DFT results

GdYP2 [R-3m], +1.2% biaxial strain in the (0001) plane; r²SCAN; magnetic moment per atom: 1.7 μB/atom
C6H12Se2 [P-1], at 0.5 GPa; PET-MAD-S 1.6+D3(BJ) (machine-learned potential); V/N: 10 Å³/atom
DyIrAl2 [Cmcm]; MACE-MPA-0 (machine-learned potential) (remark: not the ground state); frequency of the lowest Γ-point optical mode (negative values denote imaginary frequencies): 72.35 cm^-1
Ba2GeO2S2 [P21/m]; GGA-PBEsol; V/N: 22 Å³/atom